- CuLaPtZn2 in P4/nmm: PET-OMAD-S (machine-learned potential) (remark: doubtful: it relaxed to a cell whose proportions differ from the given one's by over 8%) compression modulus 90 GPa
- Cd2Hg2S2SeTe in R3m, 2 + 2 superlattice: MACE-MPA-0 (machine-learned potential) heat of formation -0.36 eV per atom
- UPt4Sn in F-43m: DFT-PBEsol net spin moment 0.34 μB per atom
- GeSi3 in I-42d: LMBJ directionally averaged hole effective mass (harmonic mean) 0.229 m_e